{"compound": "dissociative electron ionisation of isolated Mo(CO)(N2) (products: Mo(N2), CO⁺, 2 e⁻)", "method": "B2GP-PLYP-D3(BJ)//ωB97X-D3(BJ)", "remark": "not checked against measurements; a ground state's spin is unsure; a ligand is only loosely held, with no true bond", "reaction threshold energy from thermochemistry at 0 K [eV]": 15.28}
{"compound": "the gas-phase dissociative ionization e⁻ + ScH(OMe)2 → ScH(OMe) + OCH3⁺ (rearranged) + 2 e⁻", "method": "CCSD(T)//ωB97X-D3(BJ)", "remark": "not checked against measurements", "reaction threshold energy from thermochemistry at 0 K [eV]": 12.43}